Formula & Space group & System & Theory & Electronic density of states near the Fermi level (within about 0.4 eV) [states/eV per atom] \\
\hline
PtBaSi$_{3}$ & I4mm, tetragonal & lanthanum at the barium position (LaBa), substituted fraction x = 1/5 & DFT (PBEsol) & 0.315 \\